Simulation summary

Task: estimate the LDA result for monoclinic Ba4Zn3CdO4Se4 [No. 6] (remark: doubtful: it includes the strain energy of another functional's geometry).
Answer: enthalpy of mixing ΔH_mix from the Pm end members BaZnOSe and BaCdOSe 3.516 meV/atom

Q: What does PW91 give for monoclinic Ba4ZnCd3O4Se4 [No. 6] (remark: doubtful: it includes the strain energy of another functional's geometry)?
A: The enthalpy of mixing ΔH_mix from the Pm end members BaZnOSe and BaCdOSe is 3.452 meV/atom.